First-principles data

crystal; space group; case; functional; result
Ti2Rh9Cu; P4/mmm, no. 123; neutral hydrogen at an interstitial site (H_i), 48-atom supercell; DFT-HSE06; density of states within about 0.4 eV of the Fermi level 0.569 states/eV per atom
Fe15PdB8; Imm2, no. 44; -; DFT-r2SCAN; "density of states within about 0.4 eV of the Fermi level 0.447 states/eV per atom; spin polarisation near the Fermi level -42.01 %; largest spin moment on one atom 2.619 μB"
In5N3As2; R-3m; -; SG4; density of states within about 0.4 eV of the Fermi level 0.274 states/eV per atom
MnPtNi4; P2/m; -; DFT-PBEsol; "density of states within about 0.4 eV of the Fermi level 1.215 states/eV per atom; spin polarisation near the Fermi level -20.33 %; shear modulus (Hill average) 107.1 GPa; Young's modulus (Hill average) 276.6 GPa; largest spin moment on one atom 3.250 μB; Poisson's ratio (Hill average) 0.292"